Simulation summary

[r²SCAN+D3(BJ)-ATM] rhombohedral Mg2InN in R-3m, (11-20) facet, 6.4 Å film: vacuum work function = 3.6 eV
[GAM] rhombohedral HfTe2 in R-3m, 2D sheet, 2 layers (remark: doubtful): vacuum work function = 4.6 eV
[r²SCAN+SOC] monoclinic Ti2W2C3 in C2/m, (001) facet, 10.3 Å film: vacuum work function = 4.1 eV
[DFT (PBEsol)] NbO-type WN, (110) facet, 12.5 Å film: vacuum work function = 3.8 eV; vs lab value: WN (phase not stated): work function = 5 eV (capacitor top electrode material)
[DFT (PBEsol)] rhombohedral IrRhNi2Al4 in R-3m, (11-20) facet, 10.4 Å film: vacuum work function = 4.9 eV
[DFT (PBEsol)] trigonal Sr2PtSn6 in P-3m1, (0001) facet, 6.0 Å film: vacuum work function = 3.6 eV
[HSE12] orthorhombic Pd3Au3Cu2 in Immm, (100) facet, 7.8 Å film: vacuum work function = 5.1 eV
[optB86b-vdW] tetragonal SrAu2Zn2 in I4/mmm, (100) facet, 4.2 Å film (remark: doubtful: the k-mesh, or the interpolation on it, may be too coarse): vacuum work function = 3.6 eV
[MGGAC] hexagonal Zr3PtPd2Zn3 in P-62m, (10-10) facet, 18.5 Å film: vacuum work function = 4.0 eV
[hybrid DFT (HSE06)] trigonal Cu2Al3 in P-3m1, (11-20) facet, 8.2 Å film: vacuum work function = 4.5 eV
[DFT (PBEsol)] tetragonal Zr5TaZn4 in P4/mmm, (110) facet, 4.7 Å film (remark: doubtful: this method may have relaxed the cell to another structure than the given one): vacuum work function = 4.1 eV
[DFT-LDA] tetragonal YZn2Ga2 in I4/mmm, (100) facet, 6.1 Å film: vacuum work function = 4.5 eV
[optB88-vdW] orthorhombic LaFe2C2 in Fddd, (010) facet, 8.5 Å film: vacuum work function = 3.0 eV
[DFT (PBEsol)] Nb5Mo4Ru in P4/mmm, (101) surface, 12.5 Å film: vacuum work function = 3.7 eV
[SOGGA] Ir2Co in C2/m, (100) surface, 9.3 Å film: vacuum work function = 5.1 eV
[hybrid DFT (HSE06)] tetragonal Ti5GeSb2 in I4/mcm, (101) facet, 9.2 Å film: vacuum work function = 3.9 eV
[DFT (r2SCAN)] Ti4CuZn, (110) surface slab, about 10 Å thick, with Ni for the outermost Cu (remark: doubtful: the cells may be in different spin or electronic states, so their differences needn't come from the stated change): vacuum work function = 3.9 eV
[r²SCAN+SOC] NbMo4SSe9, sheet (remark: doubtful): vacuum work function = 5.6 eV
[r²SCAN+D3(BJ)] hexagonal La2RhPtP2 in P-6m2, (11-20) facet, 6.2 Å film: vacuum work function = 3.5 eV
[AM05] tetragonal Au2Cu in I4/mmm, (001) facet, 21.9 Å film: vacuum work function = 4.9 eV
[DFT-LDA] monoclinic IrSnS4 in C2/m, 2D sheet, 2 layers: vacuum work function = 6.4 eV
[DFT (r2SCAN)] tetragonal ZnIn8 in I4/mmm, (100) facet, 9.9 Å film: vacuum work function = 3.9 eV
[r²SCAN+D3(BJ)] tetragonal FeRhSe2 in P-4m2, 2D sheet, 2 layers: vacuum work function = 4.2 eV
[hybrid DFT (HSE06)] LaY4Al2, (11-20) surface slab, about 8 Å thick (on the ordered crystal's own axes), with In for the outermost Al: vacuum work function = 3.4 eV
[DFT (r2SCAN)] hexagonal CaPtAs in P-6m2, (11-20) facet, 10.5 Å film: vacuum work function = 4.1 eV
[HISS] Pt3Pd2Zn4 in P-3m1, (10-10) surface, 11.1 Å film: vacuum work function = 4.8 eV
[optB88-vdW] Y5AuTe4, (001) surface slab, about 9 Å thick (on the ordered crystal's own axes): vacuum work function = 3.4 eV
[r²SCAN+rVV10] hexagonal MoNi2 in P6/mmm, (10-10) facet, 10.5 Å film: vacuum work function = 4.9 eV
[HISS] BaAg4Sb2 in P42/mnm, (100) surface, 4.2 Å film: vacuum work function = 4.1 eV
[vdW-DF2] trigonal Si4CGe3 in P3m1, (11-20) facet, 5.5 Å film: vacuum work function = 5.1 eV
[DFT (PBEsol)] Ti5Zn4Al in P4/mmm, (110) surface, 5.9 Å film: vacuum work function = 3.9 eV
[v2-sregTM] AlB2-type TaB2 in P6/mmm, (10-11) facet, 16.6 Å film: vacuum work function = 4.5 eV; vs lab value: TaB2 (P6/mmm): work function = 4.06 eV (extrapolated to 0 K from linear high-temperature dependence)